DFT results

Tl2MnSnCl6 (space group R-3), (10-10) surface, 8.6 Å film
functional: r2SCAN
remark: not the ground state
EA: 2.92 eV

Pb5CdS6 (space group C2/m), (010) surface, 12.3 Å film
functional: PBEsol
EA: 3.48 eV

ordered InP0.75As0.25, (11-20)-oriented film, about 10 Å thick ({110} on the underlying cubic axes)
functional: PBEsol
EA: 4.16 eV

La2MnNiO6 (space group P21/c), (010) surface, 5.4 Å film
functional: PBEsol
EA: 4.72 eV

Mg2Pb3S3Se2 (11-20) (space group #160), 8.1 Å film
functional: TASK
remark: doubtful: the cells may differ in a second way, such as a distortion that only some of them made, so their differences needn't come from the stated change
EA: 2.22 eV

Mg2HfO4 (space group C2/m), (100) surface, 5.3 Å film
functional: r2SCAN+rVV10
EA: 1.79 eV

ordered Rb0.2K0.8F, (110)-oriented film, about 11 Å thick ({321} on the underlying cubic axes), with Na for the outermost K
functional: HISS
EA: 0.96 eV

ordered PtS0.5SeTe0.5 (space group #4), nanosheet, 4 layers
functional: rVV10
remark: doubtful
EA: 5.53 eV

ordered In0.5Ga1.5NSb (010) (space group #8), 9.5 Å film
functional: r2SCAN+SOC
EA: 4.17 eV

Ag2PdF4, (010)-oriented film, about 9 Å thick (on the ordered crystal's own axes), with Br for the outermost F
functional: LDA
EA: 4.92 eV

GaB4As5 (100) (space group #44), 6.9 Å film
functional: WC
EA: 4.59 eV

ordered In0.5Ga0.5P0.5Sb0.5 (100) (space group #25), 14.7 Å film
functional: r2SCAN+rVV10
EA: 4.24 eV

CaInBr3, (010)-oriented film, about 14 Å thick, with Tl for the outermost In
functional: r2SCAN
EA: 2.55 eV

Ba2Zn2PAsO (space group Cm), (010) surface, 6.1 Å film
functional: r2SCAN
EA: 2.82 eV

Li3As (lithium arsenide) (space group #194), (0001) facet, 11.7 Å film
functional: rev-vdW-DF2
EA: 2.07 eV

Cu2ZnSiS3Te (space group Cm), (010) surface, 7.5 Å film
functional: PBEsol
EA: 3.80 eV